First-principles data

Task: estimate the r²SCAN+rVV10 result for an F atom (bonded to Ga of the surface; F-surface Ga 1.74 Å) of reacted NF3 (split into N2 (with N from the slab, on Ga) and 3 × F (on Ga)) on bare, unpassivated (10-10) GaN (coverage = 1.01/nm2) (remark: other products may be lower).
Answer: height above the adsorbate-free surface's top heavy atom 1.8 Å

Q: What does harmonic transition-state theory on r²SCAN+rVV10//rev-vdW-DF2 give for the reaction Ir(CH2CHCHCH2)(Cp)* + O* → Ir(CH2CHCCH2)(Cp)* + OH* on Ir(211) (remark: the same calculation in rev-vdW-DF2 missed its lab check on barriers; the barrier may be far too high, as the path may not begin at the reactant's lowest pose)?
A: The log10 of the forward rate constant in s⁻¹ (200 °C, per site at unit coverages) is -5.4, the log10 of the forward rate constant in s⁻¹ (300 °C, per site at unit coverages) is -2.2, the log10 of the forward rate constant in s⁻¹ (400 °C, per site at unit coverages) is 0.0 and the log10 of the backward rate constant in s⁻¹ (300 °C, per site at unit coverages) is -11.3.

Q: What does DD-PBE0 on HSE06 geometries give for the F_O-N_O associate in m-ZrO2 (charge -1, spin 1/2, on the O site with 4 Zr at a mean 2.21 Å and the O site with 3 Zr at a mean 2.09 Å, about C1 symmetry, nucleus: Zr with 7 O at 2.05 to 2.30 Å, 3.3 Å from the atom with the most spin) (remark: hardly checked against measurements for such a metal; much of the isotropic part may be the PAW potential's error; the isotropic part is numerically unsure by about 3 MHz; the orbital term is left out, and may be large; the isotropic part lacks core polarization)?
A: The isotropic ⁹¹Zr hyperfine coupling a is 13.1 MHz.

Q: What does r²SCAN give for the Y_La-V_La associate in hexagonal La2O3 (defect charge of -3) (remark: such values missed their lab check)?
A: The initial-state O 1s binding-energy shift from the perfect crystal (one atom 3.8 Å from the defect's centre, the higher in value of 2 sorts there) is -0.53 eV, the initial-state O 1s binding-energy shift from the perfect crystal (mean over 2 atoms 4.0 Å from the defect's centre) is -0.43 eV, the initial-state O 1s binding-energy shift from the perfect crystal (one atom 4.4 Å from the defect's centre) is -0.23 eV, the initial-state O 1s binding-energy shift from the perfect crystal (one atom 4.9 Å from the defect's centre) is -0.54 eV and the initial-state O 1s binding-energy shift from the perfect crystal (one atom 5.2 Å from the defect's centre) is -0.23 eV.

Task: estimate the LAK on r²SCAN geometries result for a Ga atom (bonded to 4 O at 1.83 to 1.99 Å) in amorphous indium gallium zinc oxide with an atomic ratio of In:Ga:Zn = 3:1:1 (sample 7, generated by quenching, no defect introduced) (remark: such values missed their lab check; a learned potential made the glass).
Answer: quadrupole coupling C_Q of ⁷¹Ga 20.8 MHz

Task: estimate the PBEsol on HSE06 geometries result for F on C's site next to vanadium (V, which isn't a vacancy) on Si's site in 4H-SiC (P63mc) (4H polytype, charge +2, spin 1, on the hexagonal site of C and the quasi-cubic site of Si, about C1 symmetry, nucleus: F with 1 Si at 1.86 Å and 1 V at 2.06 Å, part of the defect, 2.06 Å from the atom with the most spin).
Answer: net spin on the atom (in its Voronoi cell) 0.064 electrons

Task: estimate the r²SCAN result for the Y_Hf-H_i associate in hafnon (HfSiO4) (defect charge of 0).
Answer: Bader charge of O (one atom 1.3 Å from the defect's centre) -1.49 e, Bader charge of O (one atom 1.9 Å from the defect's centre) -1.51 e, Bader charge of O (one atom 2.0 Å from the defect's centre) -1.51 e, Bader charge of O (one atom 2.4 Å from the defect's centre) -1.50 e, Bader charge of O (one atom 2.7 Å from the defect's centre) -1.51 e and Bader charge of Si (one atom 2.9 Å from the defect's centre) 3.18 e

Q: What does LDA on r²SCAN+rVV10 geometries give for the Cu(111)/w-Ga0.67Sc0.33N(0001)/Cu(111) capacitor in short circuit (8-cation-layer monodomain film, zigzag-chain ordering of the minority cation, abrupt interfaces, face-centered cubic copper strained to match) (remark: not checked against measurements)?
A: The out-of-plane electric field in the film (negative if it opposes the polarization) is -0.1 MV/cm.

Q: What does r²SCAN-D4//rev-vdW-DF2 give for gaseous AlC7H16N in the saturated vapor over solid Al2(C5H10N)2(Me)4 (C5H10N has SMILES [NH-]C1CCCC1) (molecular crystal, space group P41212, 4 formula units per primitive cell) (remark: the same calculation in rev-vdW-DF2 missed its lab check on differences between like compounds; melting and decomposition are ignored; this method overstates metal-organics' vapor pressures, on average over tenfold)?
A: The mole fraction (at the temperature where the vapor pressure is 1 Torr) is 1.1e-10.

Q: What does r²SCAN-D4/SMD//B3LYP-D4 give for Si–O bond cleavage in Si(OSiH3)(OH)2-OH (SiO2 cluster model) by two HF molecules in aqueous solution (3 extra explicit H2O, [preassociated etchant] = 1 M, associative mechanism) (remark: this method missed its lab check)?
A: The Gibbs energy of the reactant complex relative to the separated reactants (25 °C) is 13.8 kJ/mol, the Gibbs energy of the first transition state relative to the separated reactants (Si-F forms and H transfer, 25 °C) is 51.8 kJ/mol, the Gibbs energy of the first intermediate relative to the separated reactants (adduct, 25 °C) is 30.1 kJ/mol, the Gibbs energy of the second transition state relative to the separated reactants (3 H transfers, 25 °C) is 32.4 kJ/mol, the Gibbs energy of the second intermediate relative to the separated reactants (adduct, 25 °C) is 15.2 kJ/mol and the Gibbs energy of the third intermediate relative to the separated reactants (adduct, 25 °C) is 21.3 kJ/mol.

Task: estimate the LAK on r²SCAN geometries result for a Zn atom (bonded to 4 O at 1.90 to 2.04 Å) in amorphous indium gallium zinc oxide with an atomic ratio of In:Ga:Zn = 2:1:3 (sample 3, generated by quenching, no defect introduced) (remark: such values missed their lab check; a learned potential made the glass).
Answer: quadrupole coupling C_Q of ⁶⁷Zn 22.9 MHz

Q: What does GGA-PBEsol give for diffusion of the pair of substitutional O and a vacancy on N sites along the Σ17 (410)[001] symmetric tilt grain boundary in rock-salt TiN (remark: not checked against measurements)?
A: The migration barrier (along [001]) is 2.66 eV, the migration barrier (along [1-40]) is 3.12 eV, the migration barrier in the easiest direction minus the bulk's is -0.70 eV and the migration barrier in the easiest direction minus the bulk's, plus the segregation energy is -1.03 eV.

Q: What does r²SCAN with semicore states give for a Zn atom (bonded to 4 O at 1.94 to 2.15 Å) in indium zinc oxide (amorphous, 1 In per 3 Zn) (sample 7, generated by quenching, no defect introduced) (remark: such values missed their lab check; a learned potential made the glass; the sign means little, as η is near 1)?
A: The quadrupole coupling C_Q of ⁶⁷Zn is -13.3 MHz.

Q: What does ωB97X-D3(BJ) give for the product complex of the gas-phase protolysis PtF5I + HI → PtF4I2 + HF (triplet)?
A: The Pt-F distance (bond that the reaction breaks) is 3.37 Å, the Pt-F Mayer bond order (bond that the reaction breaks) is 0.03, the H-I distance (bond that the reaction breaks) is 2.82 Å, the H-I Mayer bond order (bond that the reaction breaks) is 0.00, the Pt-I distance (bond that the reaction forms) is 2.55 Å and the Pt-I Mayer bond order (bond that the reaction forms) is 0.68.

Task: estimate the PBE0-D3(BJ)/SMD//B3LYP-D4 with no outer waters result for the aqueous conversion of [Bi(C2H4NO2)2(H2O)3]⁺ (roughly pentagonal bipyramidal, singlet, ligand bound by 2 amine N and 2 carboxyl O) to [Bi(C2H4NO2)2(H2O)2]⁺ (octahedral, singlet, ligand bound by 2 amine N and 2 carboxyl O) (balanced by liquid water; ligand, in any protonation state: glycinate) (remark: not checked against measurements).
Answer: standard Gibbs energy change at 25 °C -5.6 kJ/mol

Q: What does ωB97M-V/SMD//B3LYP-D4 with no outer waters give for the [Zn(NH2OH)3(H2O)3]²⁺ complex in water (octahedral, singlet, ligand bound by 1 O on N and 2 amine N, protonated at O on N ×2 and amine N; ligand, in any protonation state: hydroxylamine)?
A: The Wiberg bond order from Zn to the ligand's O on N is 0.14, the Wiberg bond order from Zn to the ligand's amine N is 0.15, the lowest Wiberg bond order from Zn to water is 0.08 and the highest Wiberg bond order from Zn to water is 0.09.

Q: What does HSE give for a single Cl atom adsorbed on a suspended 2H-WTe2 monolayer (remark: a further charge may be stable)?
A: The most stable charge with Fermi level in mid gap is -1 e, the highest stable charge is 1 e and the lowest stable charge is -1 e.

Task: estimate the r²SCAN ΔSCF on r²SCAN+rVV10 geometries result for a C atom (in C6H7; bonded to 3 C, and to Ni of the surface) of reacted Pt(MeCp)Me3 (split into C2H6Pt (on Ni and Si), C6H7 (on Ni and Si) and CH3 (on Si)) on bare NiSi(010), in the setting Pnma, whose b is the shortest axis (coverage 0.89 per nm²) (remark: not checked against measurements; the thin slab distorts; the surface is metastable, as it has a lower form; other products may be lower).
Answer: core-level C 1s binding-energy shift (relative to C bonded to 3 C and Pt in gaseous Pt(MeCp)Me3, after adding the adsorbate-free surface's work function) -1.26 eV, initial-state part of the C 1s shift (relative to C bonded to 3 C and Pt in gaseous Pt(MeCp)Me3, after adding the adsorbate-free surface's work function) 0.97 eV and final-state (screening) part of the C 1s shift (relative to C bonded to 3 C and Pt in gaseous Pt(MeCp)Me3, after adding the adsorbate-free surface's work function) -2.23 eV

Q: What does r²SCAN+rVV10 give for the ligand transfer Cl* + Hhfac → hfac* + HCl, which hands hfac to the added Co atom (originally bonded to 4 Cl) on CoCl2(10-14) with a single extra CoCl2 formula unit (periodic surface cell, 1.49 nm² in area)?
A: The zero-point correction to the activation barrier (from the adsorbed state) is -0.17 eV, the zero-point correction to the transition-state energy (relative to the separated reactants) is -0.13 eV, the zero-point correction to the adsorption energy before reaction is 0.04 eV and the zero-point correction to the reaction energy (from the separated reactants to the separated products) is -0.12 eV.

Task: estimate the LDA result for vacancy-compensated Mg-doped wurtzite AlN (Mg on 12.5% of cation sites, vacancies on 4.17% of N sites) (stress-free, single Al42Mg6N46 special quasirandom structure, collective polarization reversal through the hexagonal-BN-like intermediate) (remark: not checked against measurements).
Answer: switching barrier 122.6 meV per formula unit and energy of the reversed state relative to the start, with the dopants left in place 11.8 meV per formula unit

Q: What does HSE give for Al on Mg's site next to a vacancy of Mg in MgO (Fm-3m) (charge +1, spin 1, about C2v symmetry, nucleus: O with 6 Mg at 2.08 to 2.16 Å, 2.93 Å from the atom with the most spin, mean of 4 alike)?
A: The isotropic ¹⁷O hyperfine coupling a is -1.18 MHz, the axial ¹⁷O hyperfine coupling b (A∥ = a + 2b) is -2.66 MHz, the quadrupole coupling eQVzz/h of ¹⁷O is -0.72 MHz, the field-gradient asymmetry η is 0.50, the net spin on the atom (in its Voronoi cell) is 0.029 electrons and the net s spin on the atom (in its PAW sphere) is 0.001 electrons.

Task: estimate the r²SCAN+rVV10 result for a free-standing (110) film of 2 cation layers cut from α-PbO2-type (Pbcn) SnO2 (indexed on a 4.7 × 5.7 × 5.2 Å cell, bare) (remark: not checked against measurements).
Answer: mean bond length of O bound to 2 cations (at the surface) 1.98 Å, mean Bader charge of O bound to 2 cations (at the surface) -1.19 e, mean bond length of O bound to 3 cations (at the surface) 2.06 Å and mean Bader charge of O bound to 3 cations (at the surface) -1.27 e

Task: estimate the HSE result for the Ba_Hf-Ta_Hf associate in baddeleyite-type HfO2 (charge -2, spin 1/2, about C1 symmetry, nucleus: Ta with 7 O at 1.94 to 2.35 Å, part of the defect and with the most spin).
Answer: net spin on the atom (in its Voronoi cell) 0.669 electrons, net s spin on the atom (in its PAW sphere) 0.081 electrons, net p spin on the atom (in its PAW sphere) 0.001 electrons, net d spin on the atom (in its PAW sphere) 0.658 electrons and net f spin on the atom (in its PAW sphere) 0.001 electrons

Q: What does r²SCAN give for interstitial F in TiB2 (P6/mmm) (most stable site, F next to 1 B and 3 Ti)?
A: The Bader charge of F is -0.91 e and the Bader volume of F is 6.9 Å³.